Computed values

Crystal; Space group; Case; Theory; Remark; Result
slab of Pca2_1 Hf0.5Zr0.5O2(001) in contact on both sides with the Si face of short-circuited CoSi2(001) electrodes; -; 8 cation planes thick, ordered alloy, fluorite-type CoSi2 strained to fit the film, abrupt single-domain model, polarization counted from cubic fluorite, with 1/2 O added and 1/2 H added for each outermost cation at its top interface, polarized toward the top interface, planes counted from the interface that the polarization points away from; r2SCAN+rVV10; "not checked against measurements; the electrode is strained by up to 5.1%; an electrode reconstructed"; "local cation–anion polar displacement normal to the interface at cation plane 2 0.24 angstrom; local cation–anion polar displacement normal to the interface at cation plane 3 0.25 angstrom; local cation–anion polar displacement normal to the interface at cation plane 4 0.25 angstrom; local cation–anion polar displacement normal to the interface at cation plane 5 0.25 angstrom; local cation–anion polar displacement normal to the interface at cation plane 6 0.24 angstrom; local cation–anion polar displacement normal to the interface at cation plane 7 0.25 angstrom"
amorphous In-Zn oxide (In:Zn = 2:1); -; "O atom (bonded to 3 In and 1 Zn; 3.06 Å from the defect) at an O vacancy holding two H (charge 0; as two H on metals; the missing O was bonded to 3 In and 1 Zn; nearest metals In at 2.0 Å, In at 2.1 Å, In at 2.4 Å, Zn at 2.7 Å and In at 3.3 Å)"; r2SCAN meta-GGA; "such values missed their lab check; a learned potential made the glass"; "¹⁷O quadrupolar coupling constant C_Q -3.51 MHz; η (EFG) 0.36"
niobium (Nb); Im-3m, No. 229; interstitial-interstitial H–N complex, 108-site supercell, pair separation 3.74 Å, 1 common host neighbor, H coordinated by 4 Nb and N by 6 Nb; RPBE on rescaled r2SCAN geometries; "not checked against measurements; the interaction reaches far, so further shells and periodic images may matter"; pair binding energy (positive when binding is favorable) 0.038 eV
molybdenum (Mo); Im-3m, No. 229; interstitial C paired with Mn substituting for Mo, 108-site supercell, pair separation 2.13 Å, 4 common host neighbors, C coordinated by 5 Mo; PBEsol on rescaled r2SCAN geometries; "not checked against measurements; the functionals find different magnetic states; the interaction reaches far, so further shells and periodic images may matter"; pair binding energy (positive when binding is favorable) 0.043 eV